Calculated properties

copper (Cu) [Im-3m]
functional: r²SCAN
plasma frequency: 9.33 eV
rms Fermi velocity: 11.3 ×10⁵ m/s
resistivity times mean free path: 6.40 ×10⁻¹⁶ Ω m²
experimental value: Cu (Fm-3m): plasma energy = 8.7 eV (Drude fit with constant interband permittivity)

YIn₂Al [P4/mmm]
functional: r²SCAN
nearest neighbours (In–In): 3.17 Å
nearest neighbours (Y–Al): 3.17 Å

ScCo₂B₆ [Immm]
functional: r²SCAN
mean Bader basin volume (Sc): 9.8 Å³
mean Bader basin volume (Co): 9.0 Å³
mean Bader basin volume (B): 7.9 Å³

Sc2GeSe [Pmmn]
functional: r²SCAN
interband ε2 (0.5 eV): 12
interband ε2 (0.75 eV): 18
interband ε2 (1 eV): 17
interband ε2 (1.25 eV): 17
interband ε2 (1.5 eV): 17
interband ε2 (2 eV): 14